crystal  symmetry  case  functional  result
Cd1 S4 Zn3  P3m1, no. 156  -  PBEsol  G_H 27.68 GPa; VRH-averaged elastic modulus E 73.66 GPa; elastic stiffness c11 108.4 GPa; elastic stiffness c12 54.52 GPa; elastic stiffness c13 46.86 GPa
α-GeSe  Pnma, no. 62  -  rVV10  G_H 15.03 GPa; VRH-averaged elastic modulus E 38.40 GPa; Poisson's ratio (Hill) 0.278
Hg4 S3 Te1  I4̄2m, no. 121  ordered Fmm2 structure  LDA  G_H 14.64 GPa; VRH-averaged elastic modulus E 40.49 GPa; largest normal-mode wavenumber at the simulation cell's Brillouin-zone center 269.4 1/cm; total energy with respect to the P4̄m2-ordered phase -3.781 meV per atom; Poisson's ratio (Hill) 0.383; polycrystalline P-wave velocity 3.111 km s⁻¹
Al3 As2 Sb1  P3m1, no. 156  same cell size and shape as Ga₃SbAs₂  PBEsol  G_H 34.98 GPa; VRH-averaged elastic modulus E 89.62 GPa; elastic stiffness c11 120.8 GPa; elastic stiffness c12 43.87 GPa; elastic stiffness c13 38.17 GPa